{"compound": "Ba3FeW2O12", "space_group": "#15", "method": "r²SCAN+U", "ρ [g/cc]": 5.76, "formation energy ΔE_cp relative to the most competing phases [meV per atom]": 62}
{"compound": "Sr5Ca2Mg4O5N4", "space_group": "#160", "method": "r2SCAN", "ρ [g/cc]": 4.14, "formation energy ΔE_cp relative to the most competing phases [meV per atom]": 13, "E_coh [eV/atom]": 4.63}
{"compound": "V8Os8Ir8Zn8H", "space_group": "Imm2", "system": "no spin", "method": "r2SCAN", "ρ [g/cc]": 15.23, "E_coh [eV/atom]": 5.55, "N(E_F) [per eV per atom]": 0.365}
{"compound": "Zr2O3Se", "space_group": "P21", "method": "r2SCAN", "ρ [g/cc]": 5.71, "formation energy ΔE_cp relative to the most competing phases [meV per atom]": 138, "E_coh [eV/atom]": 6.80}